DFT results

At the r²SCAN+rVV10 level, B1 MgO ((111) film at -2% biaxial strain, space group R-3m) (remark: not checked against measurements) shows a strain energy referenced to the fully relaxed, stress-free cell of 20.8 meV per formula unit and an average in-plane stress (tensile positive) of -9.3 GPa.

At the DFT-r2SCAN level, a germanium-for-silicon substitution neighboring a fluorine-for-carbon substitution in 4H-carborundum (4H polytype, charge +3, Cs symmetry, atom: the defect's F, with 3 Si as neighbours) shows a largest eigenvalue of the on-site force-constant matrix (all other atoms held fixed) of 5.45 eV/Å², a second-largest eigenvalue of the single-atom Hessian (all other atoms frozen) of 4.06 eV/Å² and an on-site force constant along the softest direction (all other atoms fixed) of 2.89 eV/Å².

At the DFT-r2SCAN level, a Zn atom (neighbours O at 1.88, 1.92, 2.07 and 2.17 Å; nearest metal In at 2.89 Å) in a-In–Ga–Zn–O with cation ratio In:Ga:Zn = 2:1:2 (defect-free, quenched sample 1) (remark: not checked against measurements; a learned potential made the glass) shows an initial-state contribution to the Zn 1s binding energy shift from the average over Zn atoms in the defect-free film of 0.04 eV.

At the DD-PBE0 on HSE06 geometries level, Au on Si's site in beta-Si3N4 (P63/m) (charge +1, spin 1, about C1 symmetry, nucleus: N with 2 Si at 1.69 to 1.70 Å and 1 Au at 2.14 Å, 3.14 Å from the atom with the most spin) shows a ¹⁴N isotropic hyperfine coupling constant of 21.8 MHz, a ¹⁴N anisotropic hyperfine constant b (A∥ = a + 2b) of 9.87 MHz, an e²Qq/h (¹⁴N) of 4.01 MHz and a spin density integrated over the atom's Voronoi cell of 0.423 electrons.

According to r²SCAN+rVV10, wurtzite ZnO with Li on 4.17% of the cation sites and Al on 4.17% of the cation sites (stress-free, one quasi-random Zn44Li2Al2O48 cell) (remark: not checked against measurements) has a longitudinal sound velocity v33^D of 6.51 km s⁻¹.

According to ωB97X-D3(BJ), gaseous Pt(CO)2(SMe2)⁺ (doublet, cation of: dicarbonyl(dimethyl sulfide)platinum) has a Hirshfeld spin population on the dimethyl sulfide ligand of 0.23.

According to PBE0-D3(BJ), the gas-phase reaction InBr2 → InBr + Br (remark: not checked against measurements) has a reaction enthalpy for bond cleavage at 298 K of 150.9 kJ/mol and an entropy of reaction, ΔS_rxn (T = 298 K, P = 1 bar) of 102 J/(mol K).

According to DFT-HSE06, an O vacancy with added 2 H near the interface of amorphous Al2O3 on amorphous InGa3Zn2O8 (2.6 Å into the amorphous InGa3Zn2O8 from interface 1) (remark: one site in one model) has a total spin magnetization in charge state +2 of 0.00 μ_B.